Computed values

formula  space group  case  theory  remark  result
Mg2PdO4  No. 65  substitutional S on the O site (SO) (4-fold site), 12.5% S substitution  HSE06 hybrid DFT  -  calculated largest gap near E_F 2.405 eV; calculated highest occupied to lowest unoccupied eigenvalue gap 2.405 eV
Rb2CuBr3  No. 62  neutral Br vacancy (VBr) (site 2 of 3), 48 atoms per supercell  DFT-LDA  doubtful: the cell, or its vacuum, may be too small for this result  calculated largest gap near E_F 1.766 eV; calculated highest occupied to lowest unoccupied eigenvalue gap 0.000 eV
BiSb2Te3  No. 164  -  revPBE0  doubtful  calculated largest gap near E_F 0.330 eV; calculated highest occupied to lowest unoccupied eigenvalue gap 0.330 eV
Cd3Zn5S4Se4  P3m1  neutral Zn interstitial, 48-atom cell  PBEsol0  doubtful  calculated largest gap near E_F 1.422 eV